Simulation summary

According to DFT-r2SCAN, NiCoB2 in Amm2, no. 38 has a real part ε_1 of the complex permittivity for 633 nm light of 5.1 and an optical dielectric constant (imaginary part, 633 nm) of 24.
At the DFT-r2SCAN level, Fe3MnHf2 in R-3m, no. 166 shows a μ_0M_s of 0.96 T and a spin polarization P at the Fermi energy of 35 %.
According to DFT-r2SCAN, Rh3Te2 in Cmcm, no. 63 has an elastic stiffness constant C11 of 207 GPa, an elastic stiffness constant C12 of 114 GPa, an elastic stiffness constant C13 of 145 GPa, an elastic stiffness constant C22 of 222 GPa, an elastic stiffness constant C23 of 130 GPa and an elastic stiffness constant C33 of 269 GPa.
According to DFT-r2SCAN, Sc4MgS5 in I4/m, no. 87 has a 3d orbital population per Sc atom (occupied states) of 2.0, a 3p orbital population per S atom (occupied states) of 4.9 and an occupied S 3p band centre relative to E_F of -5.64 eV.
According to DFT-r2SCAN, IrNi3Mg2 in P63/mmc, no. 194 has an unscreened intraband plasma energy of 3.40 eV, a lowest principal unscreened plasma frequency of 2.33 eV, an energy of the lowest plasmon mode of 11.54 eV, a LSPR quality factor −ε′/ε″ (λ = 633 nm) of 0.24, a solar absorptivity of the opaque material of 36 % and a VLT (10 nm film) of 21 %.
At the r2SCAN+U level, MnPuF6·3H2O in Cc, no. 9 shows a magnetic moment per atom of 0.53 μB/atom.
At the DFT-r2SCAN level, Sc2Ti2CSb2 in I4/mmm shows an electronic density of states N(E_F) with SO coupling of 0.55 per eV per atom.
According to DFT-r2SCAN, MgScB in R-3m, no. 166 has a free-carrier plasma frequency of 4.72 eV, a v_F,rms of 4.65 ×10⁵ m/s, a bulk resistivity × electron mean free path of 11.3 ×10⁻¹⁶ Ω m², a minimum plasma frequency of 2.80 eV, a Drude plasma energy (maximum over directions) of 5.44 eV and a figure of merit ρλ along the optimal transport axis of 8.76 ×10⁻¹⁶ Ω m².
According to DFT-r2SCAN, NbTa2Ti in P4/mmm, no. 123 has an interband contribution to ε_2 at 3 eV of 17 and an interband contribution to ε_2 at 5 eV of 17.
At the r2SCAN+rVV10 level, GaLaBaS4 in P21/m, no. 11 shows a Ga 4s-band center vs. VBM (occupied states) of -8.06 eV, a 4p orbital population per Ga atom (occupied states) of 1.8, a 3p orbital population per S atom (occupied states) of 4.9 and a S 3p-band center vs. VBM (occupied states) of -2.08 eV.
According to DFT-r2SCAN, Ir4Rh3Fe in C2/m, no. 12 has a 3d orbital population per Fe atom (occupied states) of 6.5, an occupied Fe 3d band centre relative to E_F of -3.59 eV, a 4d orbital population per Rh atom (occupied states) of 8.2, an occupied Rh 4d band centre relative to E_F of -3.23 eV, a 5d orbital population per Ir atom (occupied states) of 7.9 and an occupied Ir 5d band centre relative to E_F of -3.72 eV.
According to r2SCAN+rVV10, C10H14N2O6S2 in P21/c, no. 14 has a 2p orbital population per C atom (occupied states) of 2.9, a C 2p-band center vs. VBM (occupied states) of -4.72 eV, a 1s orbital population per H atom (occupied states) of 0.6, a H 1s-band center vs. VBM (occupied states) of -6.86 eV, a 2p orbital population per O atom (occupied states) of 4.9 and an O 2p-band center vs. VBM (occupied states) of -3.35 eV.
According to r2SCAN+rVV10 shifted to the HSE06 gap, Tl2H2S in C2/m has a refractive index in the long-wavelength limit of 2.44, an optical permittivity ε_opt of 5.94, an index of refraction at 589 nm of 2.92, a Δn(λ → ∞) of 0.173, a Δn(589 nm) of 0.557 and a photon energy at which the direct absorption coefficient reaches 1 μm⁻¹ of 1.97 eV.
At the DFT-r2SCAN level, InPd3Ti2 in P-3m1, no. 164 shows a main component V_zz of the EFG tensor at In of -0.93 ×10²¹ V/m², an EFG asymmetry parameter η at the In site of 0.00, an In quadrupolar coupling magnitude of 17.3 MHz and an In NQR frequency ν_NQR (highest line) of 2.89 MHz.
At the DFT-r2SCAN level, PuZrAs2 in R-3m shows a real part ε_1 of the complex permittivity for 633 nm light of 3.1 and an optical dielectric constant (imaginary part, 633 nm) of 13.
According to DFT-HSE06, N2H8TiF6 in P-3m1, no. 164 has a computed energy gap of 7.19 eV.